| Crystal | Symmetry | System | Theory | Result |
|---|---|---|---|---|
| Bi3Se2TeY6 (010) | C2/m | film thickness 6.4 Å | DFT-r2SCAN | mean nearest-neighbour (NN) spacing 2.983 angstrom; extent of the slab's atomic coordinates along the surface normal 4.972 angstrom; separation of the closest pair of atoms 2.931 angstrom |
| Cl4F2Rb2V (110) | C2/m | film thickness 16.8 Å | DFT-HSE06 | mean nearest-neighbour (NN) spacing 2.337 angstrom; extent of the slab's atomic coordinates along the surface normal 14.69 angstrom; separation of the closest pair of atoms 1.766 angstrom |
| AuBiSr (110) | F-43m | film thickness 7.5 Å | DFT-PBEsol | mean nearest-neighbour (NN) spacing 2.945 angstrom; extent of the slab's atomic coordinates along the surface normal 5.816 angstrom; separation of the closest pair of atoms 2.771 angstrom |
| HfNb2P (010) | Cmcm | film thickness 14.7 Å | DFT-r2SCAN | mean nearest-neighbour (NN) spacing 2.585 angstrom; extent of the slab's atomic coordinates along the surface normal 13.62 angstrom; separation of the closest pair of atoms 2.526 angstrom |
| Rh2Ge | - | (100) film, about 11 Å thick, with Au for the outermost Rh | DFT-PBEsol | mean nearest-neighbour (NN) spacing 2.481 angstrom; thickness t measured between outermost atomic centres 10.32 angstrom; d_NN between a substituted site and the rest of the film 2.615 angstrom |
| Fe2Ni4Pt (010) | Cm | film thickness 5.1 Å | DFT-r2SCAN | mean nearest-neighbour (NN) spacing 2.400 angstrom; extent of the slab's atomic coordinates along the surface normal 3.878 angstrom; separation of the closest pair of atoms 2.320 angstrom |
| S3SnSr2 (110) | C2/c | film thickness 10.8 Å | DFT-PBEsol | mean nearest-neighbour (NN) spacing 2.704 angstrom; extent of the slab's atomic coordinates along the surface normal 10.14 angstrom; separation of the closest pair of atoms 2.515 angstrom |
| CuScZr4 (101) | P4/mmm | film thickness 12.3 Å | DFT-r2SCAN | mean nearest-neighbour (NN) spacing 2.940 angstrom; extent of the slab's atomic coordinates along the surface normal 11.09 angstrom; separation of the closest pair of atoms 2.780 angstrom |
| O4TiV (010) | P21/m | film thickness 5.5 Å | DFT-HSE06 | mean nearest-neighbour (NN) spacing 1.776 angstrom; extent of the slab's atomic coordinates along the surface normal 4.927 angstrom; separation of the closest pair of atoms 1.747 angstrom |
| La2PtSe | P63/mmc | (11-20) surface, 10.3 Å film | DFT-r2SCAN | mean nearest-neighbour (NN) spacing 2.894 angstrom; extent of the slab's atomic coordinates along the surface normal 8.333 angstrom; separation of the closest pair of atoms 2.822 angstrom |
| Rh2SnY (100) | I4/mmm | film thickness 4.5 Å | DFT-r2SCAN | mean nearest-neighbour (NN) spacing 2.643 angstrom; extent of the slab's atomic coordinates along the surface normal 2.670 angstrom; separation of the closest pair of atoms 2.625 angstrom |
| Pd4Ni2Ge2Si | Amm2 | (010) surface, 16.3 Å film | DFT-r2SCAN | mean nearest-neighbour (NN) spacing 2.401 angstrom; extent of the slab's atomic coordinates along the surface normal 14.94 angstrom; separation of the closest pair of atoms 2.284 angstrom |
| VPd5Au2 | I4/mmm | (100) surface, 5.9 Å film | DFT-PBEsol | mean nearest-neighbour (NN) spacing 2.653 angstrom; extent of the slab's atomic coordinates along the surface normal 4.105 angstrom; separation of the closest pair of atoms 2.528 angstrom |
| germanium monosulfide (GeS) | P3m1 | nanosheet, layer number N = 1 | rVV10 | mean nearest-neighbour (NN) spacing 2.436 angstrom; thickness t measured between outermost atomic centres 1.355 angstrom; cell length a 3.507 angstrom |
| Se4Sr5Te (100) | I4/m | film thickness 19.9 Å | DFT-HSE06 | mean nearest-neighbour (NN) spacing 3.077 angstrom; extent of the slab's atomic coordinates along the surface normal 19.03 angstrom; separation of the closest pair of atoms 2.961 angstrom |
| BaSb2Th (11-20) | R-3m | film thickness 6.9 Å | DFT-r2SCAN | mean nearest-neighbour (NN) spacing 3.183 angstrom; extent of the slab's atomic coordinates along the surface normal 4.937 angstrom; separation of the closest pair of atoms 3.052 angstrom |